1. AgSbF$_6$ (space group Ia$\bar{3}$, no. 206), n-type conduction: HSE06 + spin-orbit coupling highest power factor over relaxation time (300 K) 3.2 ×10¹⁰ W/(m K² s), highest power factor over relaxation time (600 K) 8.6 ×10¹⁰ W/(m K² s), highest power factor over relaxation time (900 K) 16 ×10¹⁰ W/(m K² s)